* tetragonal Zn$_2$TiO$_4$, boron substitutional on zinc (4-fold site), 1-in-8 replacement: r2SCAN lattice constant a 5.892 Å, lattice constant c 8.303 Å, mean distance from the doped site to its 4 nearest neighbours 1.536 Å, change in volume per atom -4.446 %
* rhombohedral Na$_2$TaBiO$_6$ in #146, mercury substitutional on sodium (site 2 of 2), 1-in-8 replacement: r2SCAN lattice constant a 5.597 Å, change in volume per atom 1.891 %